{"compound": "cubic Na₂CaSiO₄", "space_group": "P2₁3", "system": "compare: mixture", "method": "LDA against the same mixture", "formation energy with respect to competing phases (LDA) [meV per atom]": 67}
{"compound": "triclinic Si₈BAs", "space_group": "P1", "system": "compare: mixture", "method": "LDA against the same mixture", "formation energy with respect to competing phases (LDA) [meV per atom]": 27}
{"compound": "LiH2AsO4", "space_group": "Fdd2", "system": "compare: mixture", "method": "LDA against the same mixture", "formation energy with respect to competing phases (LDA) [meV per atom]": 55}
{"compound": "Lu6(BO3)4(CO3)2(C2O4)", "space_group": "P21/c", "system": "compare: mixture", "method": "LDA against the same mixture", "formation energy with respect to competing phases (LDA) [meV per atom]": 82}
{"compound": "hexagonal Mg₆PdAl₂", "space_group": "P-62m", "system": "compare: mixture", "method": "LDA against the same mixture", "formation energy with respect to competing phases (LDA) [meV per atom]": 55}
{"compound": "SrPd2Ga2", "space_group": "I4/mmm", "system": "compare: mixture", "method": "LDA against the same mixture", "formation energy with respect to competing phases (LDA) [meV per atom]": 38}
{"compound": "orthorhombic KNaCl₂", "space_group": "Imma", "system": "compare: mixture", "method": "LDA against the same mixture", "formation energy with respect to competing phases (LDA) [meV per atom]": 35}
{"compound": "orthorhombic TiGe₂", "space_group": "Cmcm", "system": "compare: mixture", "method": "LDA against the same mixture", "formation energy with respect to competing phases (LDA) [meV per atom]": -45}
{"compound": "GaAlCl4", "space_group": "I41/a", "system": "compare: mixture", "method": "LDA against the same mixture", "formation energy with respect to competing phases (LDA) [meV per atom]": 57}